With PBEsol on r²SCAN+rVV10 geometries, we obtain for the TiN(110)/w-AlN(0001)/TiN(110) heterostructure under short-circuit boundary conditions (8 cation planes thick, rock-salt TiN strained to fit the film, abrupt single-domain model) (remark: not checked against measurements; the electrode is strained by up to 6.0%) an out-of-plane electric field in the film (negative if it opposes the polarization) of -7.9 MV/cm.
Calculations on a short-circuited SrRuO3/PbTiO3/SrRuO3 (001) capacitor with a tetragonal P4mm film and SrO-terminated electrodes (17 cation planes thick, ending in TiO2, cubic perovskite SrRuO3 strained to fit the film, abrupt single-domain model, with Hf in place of all the outermost cations at its top interface, polarized away from the top interface) with LDA on r²SCAN+rVV10 geometries (remark: not checked against measurements; sensitive to spin; carriers spilled into the film in r2SCAN+rVV10, so barriers and fields reflect a pinned band edge, not the interface) yield an out-of-plane electric field in the film (negative if it opposes the polarization) of -3.3 MV/cm.
Calculations on a capacitor at V = 0 (film: wurtzite Al0.67Sc0.33N (0001), both electrodes: TiN (111) with Ti termination) (8 cation planes thick, ordered alloy with zigzag chains of the rarer cation, at -2% biaxial strain, rock-salt TiN strained to fit the film, abrupt single-domain model) with PBEsol on r²SCAN+rVV10 geometries (remark: not checked against measurements; the electrode is strained by up to 7.5%) yield an out-of-plane electric field in the film (negative if it opposes the polarization) of 6.1 MV/cm.
Calculations on a shorted capacitor of polar (Pca21) Hf0.5Zr0.5O2 (001) between Mo(110) electrodes (8 cation planes thick, ordered alloy, bcc Mo strained to fit the film, abrupt single-domain model, polarization counted from cubic fluorite, with 1/6 O added for each outermost cation at its top interface, polarized toward the top interface) with TASK on r²SCAN+rVV10 geometries (remark: not checked against measurements) yield an out-of-plane electric field in the film (negative if it opposes the polarization) of -0.6 MV/cm.
With TASK on r²SCAN+rVV10 geometries, we obtain for a short-circuited SrMoO3/BaTiO3/SrMoO3 (001) capacitor with a tetragonal P4mm film and MoO2-terminated electrodes (17 cation planes thick, ending in BaO, cubic perovskite SrMoO3 strained to fit the film, abrupt single-domain model) (remark: not checked against measurements; carriers spilled into the film in r2SCAN+rVV10, so barriers and fields reflect a pinned band edge, not the interface) an out-of-plane electric field in the film (negative if it opposes the polarization) of -2.0 MV/cm.
With r²SCAN+rVV10, we obtain for a capacitor at V = 0 (film: wurtzite Ga0.67Sc0.33N (0001), both electrodes: NbN (111) with Nb termination) (8 cation planes thick, ordered alloy with zigzag chains of the rarer cation, rock-salt NbN strained to fit the film, abrupt single-domain model) (remark: not checked against measurements; the electrode is strained by up to 6.2%) an out-of-plane electric field in the film (negative if it opposes the polarization) of -0.7 MV/cm.
Calculations on an MFM capacitor of tetragonal (P4mm) KNbO3 (001) with its TiC(001) top and bottom electrodes shorted (16 cation planes thick, ending in NbO2 below and KO above, rock-salt TiC strained to fit the film, abrupt single-domain model, polarized away from the top interface) with LDA on r²SCAN+rVV10 geometries (remark: not checked against measurements; the electrode is strained by up to 8.1%; sensitive to the k-mesh; carriers spilled into the film in r2SCAN+rVV10, so barriers and fields reflect a pinned band edge, not the interface) yield an out-of-plane electric field in the film (negative if it opposes the polarization) of -1.7 MV/cm.
Calculations on a shorted capacitor of monoclinic (P21/c) ZrO2 (001) between Ti-ended TiN(111) electrodes (8 cation planes thick, clamped to the polar phase's lattice, twofold axis a along the polar phase's long axis, rock-salt TiN strained to fit the film, abrupt single-domain model) with RPBE on r²SCAN+rVV10 geometries (remark: not checked against measurements) yield an out-of-plane electric field in the film (magnitude) of 0.0 MV/cm.
Calculations on the short-circuited Cu/o-Hf0.5Zr0.5O2/Cu heterostructure (polar Pca2_1 phase, all layers (001)-oriented) (8 cation planes thick, ordered alloy, fcc Cu strained to fit the film, abrupt single-domain model, polarization counted from cubic fluorite) with PBEsol on r²SCAN+rVV10 geometries (remark: not checked against measurements) yield an out-of-plane electric field in the film (negative if it opposes the polarization) of 0.3 MV/cm.
Calculations on a shorted capacitor of polar (Pca21) Hf0.5Zr0.5O2 (001) between Si-ended CoSi2(001) electrodes (6 cation planes thick, ordered alloy, fluorite-type CoSi2 strained to fit the film, abrupt single-domain model, polarization counted from cubic fluorite) with RPBE on r²SCAN+rVV10 geometries (remark: not checked against measurements; the electrode is strained by up to 5.1%; the film is so thin that its interfaces distort its middle) yield an out-of-plane electric field in the film (negative if it opposes the polarization) of -0.5 MV/cm.
With LDA on r²SCAN+rVV10 geometries, we obtain for an orthorhombic (Pca2_1) Hf0.5Zr0.5O2(001) ferroelectric capacitor with Pt(111) electrodes at zero bias (8 cation planes thick, ordered alloy, fcc Pt strained to fit the film, abrupt single-domain model, polarization counted from cubic fluorite) (remark: not checked against measurements; the electrode is strained by up to 5.7%; an electrode reconstructed) an out-of-plane electric field in the film (negative if it opposes the polarization) of 0.7 MV/cm.
Calculations on a wurtzite AlN(0001) thin-film capacitor with its top and bottom Al(111) electrodes shorted together (6 cation planes thick, fcc Al strained to fit the film, abrupt single-domain model) with RPBE on r²SCAN+rVV10 geometries (remark: not checked against measurements; the film is so thin that its interfaces distort its middle; an electrode reconstructed) yield an out-of-plane electric field in the film (negative if it opposes the polarization) of 0.7 MV/cm.